Compound	System	Theory	Remark	Mean energy of formation per adsorbate from SiH$_4$(g) and H$_2$(g) at 7.8 per nm² [eV]
platinum (111) surface with adsorbed SiH	supercell area of 1.29 nm²	rev-vdW-DF2	the surface itself rearranges; may be far too high, as forms that rebuild the surface were set aside	-1.89